DFT results

Ca3La4O9 (No. 155)
functional: MACE-MPA-0 (machine-learned potential)
lowest optical phonon at the zone centre (negative if imaginary): -103.8 cm⁻¹

MnMgC2O6 (R-3)
functional: hybrid DFT (HSE06)
lowest optical phonon at the zone centre (negative if imaginary): 178.1 cm⁻¹